Calculated properties

| Formula | Method | Remark | Ionisation energy of occupied level 15, counted from the highest, degenerate levels grouped [eV] | Ionisation energy of occupied level 16, counted from the highest, degenerate levels grouped [eV] | Ionisation energy of occupied level 17, counted from the highest, degenerate levels grouped [eV] | Ionisation energy of occupied level 18, counted from the highest, degenerate levels grouped [eV] |
|---|---|---|---|---|---|---|
| gaseous styrene | G0W0@ωB97X-D3(BJ)//ωB97X-D3(BJ) | not checked against measurements | 20.2 | 23.3 | 24.8 | 26.6 |